Simulation summary

bare Ru(0001), surface Ru atom (bonded to H and 9 Ru, and to C of the adsorbate; level with the adsorbate-free surface's top heavy atom; one of 2 alike) beside the adsorbed product of the step ZnEt2 → ZnEt* + Et*, coverage 0.99 per nm² by RPBE ΔSCF on r²SCAN+rVV10 geometries (remark: its lab check passed, but had no case like this; the product may have lower forms) => Fermi-referenced Ru 3d5/2 XPS binding energy calibrated to a single measured peak 279.79 eV, ΔEB(Ru 3d5/2) relative to the substrate line -0.20 eV
polar orthorhombic (Pca21) Hf0.5Zr0.5O2 with Cd on 9.38% of the cation sites and compensating vacancies on 4.69% of the O sites, stress-free, one quasi-random Zr15Hf14Cd3O61 cell by r²SCAN+rVV10 (remark: the polar phase is strongly distorted; a more distorted form of the stress-free polar phase is lower) => effective coordination number around O 3.3, average bond length of O 2.137 angstrom
CaPdCd in Pnma, r2SCAN structure, axes b < a < c by r²SCAN + SOC => average Fermi velocity 7.09 ×10⁵ m/s
potassium in Im3̄m by RPBE => a-axis length 5.439 angstrom; vs lab value: a = 5.334 Å (bcc, 293 K)
ZrO₂, o-phase, Pbca, antipolar, clamped to the polar phase's (111) plane at -2% biaxial strain, in its own lowest orientation by PBEsol (remark: not checked against measurements) => energy above the polar Pca2_1 film -17.1 meV per formula unit
single gas-phase pair of neutral Cl and Sb atoms, lowest electronic state found, head-on collision, by centre-of-mass energy by scalar-relativistic Hartree-Fock (remark: not checked against measurements) => classical turning point at 1 eV 1.906 angstrom, classical turning point at 3 eV 1.814 angstrom, classical turning point at 10 eV 1.635 angstrom, classical turning point at 30 eV 1.408 angstrom, classical turning point at 100 eV 1.106 angstrom, classical turning point at 300 eV 0.831 angstrom
amorphous oxide with a metal composition of In:Ga:Zn = 3:1:1, In atom (bonded to 5 O; 2.78 Å from the defect) at interstitial H (charge +1; as a hydroxyl; nearest metals In at 2.5 Å, Ga at 2.6 Å, In at 2.7 Å, In at 2.7 Å and In at 2.8 Å) by HSE06 on r²SCAN geometries (remark: such values missed their lab check, which had only other elements; a learned potential made the glass) => QCC C_Q for In-115 -353 MHz
hydroxylated α-cristobalite SiO₂(101) (single silanols, 4.9 OH/nm²), surface O atom (bonded to H and Si, and to Ta of the adsorbate; donating an H bond to O; 0.2 Å below the adsorbate-free surface's top heavy atom) beside intact adsorbed TaCl5, coverage 0.61 per nm² by r²SCAN+rVV10 => r(O-H) 0.99 angstrom, r(O-Si) 1.68 angstrom, O–Ta bond length to the adsorbate 2.27 angstrom, H-bond distance between its own H and the accepting O atom 1.94 angstrom